DFT results

When La₂Zn₂SbAsO₂(102) surface (space group P4mm, no. 99) (top layer O, then Zn and Sb, from the bulk band edges) is calculated with hybrid DFT (HSE06), the CBM depth below vacuum is 2.87 eV.

We ran r²SCAN with HSE06 band edges on a native nitrogen interstitial (Nᵢ) in Ca₅Si₂N₆ (space group C2/m, no. 12) (remark: further charges may be stable) and found that its (-3/-1) level relative to the valence band maximum is 2.16 eV and its (-3/-1) level's depth below the conduction band minimum is 1.56 eV.

We ran r²SCAN+rVV10 on a neutral O vacancy in VOF3 (space group P21/c) (O-rich) and found that its E_form is 2.62 eV.

We ran r²SCAN+rVV10 with HSE06 band edges on sulfur-site bromine (BrS) in AuAsS (space group Pca2₁, no. 29) (at the defect's most favorable μ limit) and found that its formation energy for EF in the middle of the band gap is 1.77 eV.

We ran DFT (r2SCAN) on α-triphosphorus pentanitride(110) surface (space group C2/c, no. 15) (top layer half a plane of P₂N₄, then P, from the bulk band edges) and found that its CBM depth below vacuum is 2.18 eV.

We ran DFT (r2SCAN) on the (101) surface of ErRuSi (space group Pnma) (ending in Er over ErSi) and found that its work function Φ is 3.08 eV.

We ran hybrid DFT (HSE06) on Zrᵢ diffusion in ordered crystalline IGZO (space group P2/m, no. 10) (4+ charge state) (remark: In r2SCAN a form with the displaced host atom further from the guest, or the host further rearranged, lies up to 0.9 eV below the lowest compact form) and found that its migration energy (Em) parallel to [0 1 0] is 1.61 eV.

When the Nb_Te–Te_Nb double antisite in A15 Nb₃Te (charge: 0) is calculated with DFT (r2SCAN), the ΔE for site exchange of a nearby atom pair is 2.03 eV.

When a copper monovacancy (VCu) in Cu₂CdSnSe₂S₂ (space group C2, no. 5) (at the defect's most favorable μ limit) is calculated with r²SCAN with HSE06 band edges, the formation energy for EF in the middle of the band gap is 0.53 eV.

We ran r²SCAN+rVV10 on KTcBr₅ (space group P1̄, no. 2) and found that its energy above the ground-state hull is 54 meV per atom, its cohesive energy (E_coh) is 3.11 eV/atom and its ρ is 4.27 g/cm3.

We ran hybrid DFT (HSE06) on a disordered solid solution of Sc₂Te₀.₇₅S₂.₂₅ (space group Fddd, no. 70) and found that its computed SOC-corrected band gap is 1.04 eV, its computed min. direct gap is 1.23 eV, its computed band-gap bowing is 2.08 eV and its Eg bowing b including spin-orbit effects is 2.40 eV.

When germanium-site aluminum (AlGe) in lutetium pyrogermanate (Lu₂Ge₂O₇) (space group P1̄, no. 2) (2i site at (0.3, 0.33, 0.73)) is calculated with r²SCAN with HSE06 band edges (remark: further charges may be stable), the number of singly occupied orbitals in the 0 charge state is 1 and the number of singly occupied orbitals in the -1 charge state is 0.00.